[r²SCAN] cesium palladium plutonium sulfide (CsPdPu2S4) (#63): formation energy per atom = -1.70 eV/atom